DFT results

According to r2SCAN, Ti9SnO20 (No. 82) has a volume of 11.6 Å³/atom.

At the r2SCAN level, CuGeAsS (Pmn21) shows a shear modulus of 40 GPa and a Young's modulus of 101 GPa.

At the r2SCAN+rVV10 level, BaSn3S4 (110) (No. 6) (remark: perhaps lowered by a distortion) shows a surface energy of 0.44 J/m2.

According to r2SCAN, the (51-1) surface of Fe8Ga2Si (C2/m) has a work function of 4.70 eV.

At the r2SCAN level, Cd2Mn3O8 (No. 12) shows a magnetic moment of 0.00 μB/atom.

According to r2SCAN+rVV10, Na2PdC2 (No. 164) has a lattice thermal conductivity along a at 300 K by the Boltzmann equation in r2SCAN of 2.17 W/(m K), a lattice thermal conductivity along b at 300 K by the Boltzmann equation in r2SCAN of 2.17 W/(m K), a lattice thermal conductivity along c at 300 K by the Boltzmann equation in r2SCAN of 12.20 W/(m K), a free path beyond which half of the heat is carried at 300 K by the Boltzmann equation in r2SCAN of 19.0 nm, a mean lattice thermal conductivity with one isotope of each element at 300 K by the Boltzmann equation in r2SCAN of 5.57 W/(m K) and a share of the heat-carrying phonons' scattering that is by four-phonon collisions at 300 K by the Boltzmann equation in r2SCAN of 18.4 %.

According to r2SCAN+rVV10, La2InTe (No. 63) has a volume of 33.3 Å³/atom.

At the r2SCAN level, rock salt scandium monosulfide shows a phonon-limited resistivity at 300 K along the best direction in r2SCAN, with any correction for spin-orbit coupling of 31.76 μΩ cm.

According to r2SCAN+U, MnGa2O4 (manganese gallate) (No. 74) has a density of 5.74 g/cm³ and an energy above competing phases of 66 meV/atom.

According to r2SCAN, CoAs2O6 (No. 162) has a shear modulus of 85 GPa and a Young's modulus of 220 GPa.

According to r2SCAN, Au4Pb3 (No. 63) has a theoretical band gap of 0.00 eV.

According to ensemble Monte Carlo (on r2SCAN's valleys corrected by HSE06, with an input set by hand), Li2ThN2 (No. 164) (bands: hse06, direction: fastest, kelvin: 300, field: 100, length: 50, height: 1.0) (remark: with an input chosen by hand) has a maximum drift velocity of electrons of 0.968 10⁷ cm/s, a field at which electrons reach 90% of their maximum velocity of 670 kV/cm, a fall of the electrons' velocity between the field of its maximum and twice that field of 13 %, a drift velocity of electrons at 100 kV/cm of 0.36 10⁷ cm/s, a mean energy of electrons at 100 kV/cm of 0.046 eV and a mean velocity of electrons over their first 50 nm at 100 kV/cm of 0.35 10⁷ cm/s.